First-principles data

| formula | symmetry | system | method | result |
|---|---|---|---|---|
| PdLaSb | P6_3/mmc | 121Sb Mössbauer spectrum | r²SCAN+rVV10 | Sb isomer shift relative to InSb 2.01 mm/s; Sb quadrupole coupling constant 4.14 mm/s; zz component of the Sb electric-field-gradient tensor in its principal axis system -9.43 ×10²¹ V/m²; asymmetry parameter η of the Sb EFG tensor 0.00 |
| Sn5SbSe7 | Cmcm | 121Sb Mössbauer spectrum | r²SCAN+rVV10 | Sb isomer shift relative to InSb -7.07 mm/s; Sb quadrupole coupling constant 3.44 mm/s; zz component of the Sb electric-field-gradient tensor in its principal axis system -7.84 ×10²¹ V/m²; asymmetry parameter η of the Sb EFG tensor 0.01 |
| PtLa3Sb | Pnma | 121Sb Mössbauer spectrum | r²SCAN+rVV10 | Sb isomer shift relative to InSb 1.23 mm/s; Sb quadrupole coupling constant -1.99 mm/s; zz component of the Sb electric-field-gradient tensor in its principal axis system 4.53 ×10²¹ V/m²; asymmetry parameter η of the Sb EFG tensor 0.40 |
| Sn3Ir4La2Sb | P-4m2 | 121Sb Mössbauer spectrum | r²SCAN | Sb isomer shift relative to InSb 2.20 mm/s; Sb quadrupole coupling constant 4.01 mm/s; zz component of the Sb electric-field-gradient tensor in its principal axis system -9.14 ×10²¹ V/m²; asymmetry parameter η of the Sb EFG tensor 0.00 |
| InSb3F18 | P-3c1 | 121Sb Mössbauer spectrum | r²SCAN+rVV10 | Sb isomer shift relative to InSb 9.52 mm/s; Sb quadrupole coupling constant 4.47 mm/s; zz component of the Sb electric-field-gradient tensor in its principal axis system -10.2 ×10²¹ V/m²; asymmetry parameter η of the Sb EFG tensor 0.77 |
| AlNa4SbO6 | C2 | 121Sb Mössbauer spectrum | r²SCAN | Sb isomer shift relative to InSb 7.58 mm/s; Sb quadrupole coupling constant -1.20 mm/s; zz component of the Sb electric-field-gradient tensor in its principal axis system 2.74 ×10²¹ V/m²; asymmetry parameter η of the Sb EFG tensor 0.43 |
| Tl2BaSb | P4mm | 121Sb Mössbauer spectrum | r²SCAN+rVV10 | Sb isomer shift relative to InSb -0.09 mm/s; Sb quadrupole coupling constant -3.00 mm/s; zz component of the Sb electric-field-gradient tensor in its principal axis system 6.85 ×10²¹ V/m²; asymmetry parameter η of the Sb EFG tensor 0.00 |
| GaNb4C2Sb | P-6m2 | 121Sb Mössbauer spectrum | r²SCAN | Sb isomer shift relative to InSb 0.59 mm/s; Sb quadrupole coupling constant 6.98 mm/s; zz component of the Sb electric-field-gradient tensor in its principal axis system -15.9 ×10²¹ V/m²; asymmetry parameter η of the Sb EFG tensor 0.00 |
| BiMg4SbN | Cmcm | 121Sb Mössbauer spectrum | r²SCAN | Sb isomer shift relative to InSb 0.40 mm/s; Sb quadrupole coupling constant 1.43 mm/s; zz component of the Sb electric-field-gradient tensor in its principal axis system -3.27 ×10²¹ V/m²; asymmetry parameter η of the Sb EFG tensor 0.64 |
| InZr6Sb2 | P-62m | 121Sb Mössbauer spectrum | r²SCAN | Sb isomer shift relative to InSb 2.22 mm/s; Sb quadrupole coupling constant -2.36 mm/s; zz component of the Sb electric-field-gradient tensor in its principal axis system 5.38 ×10²¹ V/m²; asymmetry parameter η of the Sb EFG tensor 0.00 |
| Ba4Sb2F | I4/mmm | 121Sb Mössbauer spectrum | r²SCAN+rVV10 | Sb isomer shift relative to InSb 1.25 mm/s; Sb quadrupole coupling constant 2.49 mm/s; zz component of the Sb electric-field-gradient tensor in its principal axis system -5.68 ×10²¹ V/m²; asymmetry parameter η of the Sb EFG tensor 0.00 |
| CuY6Sb2 | P-62m | 121Sb Mössbauer spectrum | r²SCAN+rVV10 | Sb isomer shift relative to InSb 1.76 mm/s; Sb quadrupole coupling constant 1.21 mm/s; zz component of the Sb electric-field-gradient tensor in its principal axis system -2.75 ×10²¹ V/m²; asymmetry parameter η of the Sb EFG tensor 0.00 |
| Rh2MgSb | Fm-3m | 121Sb Mössbauer spectrum | r²SCAN | Sb isomer shift relative to InSb 3.37 mm/s; Sb quadrupole coupling constant 0.00 mm/s |
| GaZr5Sb3 | P6_3/mcm | 121Sb Mössbauer spectrum | r²SCAN | Sb isomer shift relative to InSb 1.89 mm/s; Sb quadrupole coupling constant 2.79 mm/s; zz component of the Sb electric-field-gradient tensor in its principal axis system -6.36 ×10²¹ V/m²; asymmetry parameter η of the Sb EFG tensor 0.79 |
| Cs3SbTe4 | I-43m | 121Sb Mössbauer spectrum | r²SCAN+rVV10 | Sb isomer shift relative to InSb 0.59 mm/s; Sb quadrupole coupling constant 0.00 mm/s |
| SrAl4Sb2O12 | I4/m | 121Sb Mössbauer spectrum | r²SCAN | Sb isomer shift relative to InSb 8.28 mm/s; Sb quadrupole coupling constant -2.25 mm/s; zz component of the Sb electric-field-gradient tensor in its principal axis system 5.14 ×10²¹ V/m²; asymmetry parameter η of the Sb EFG tensor 0.03 |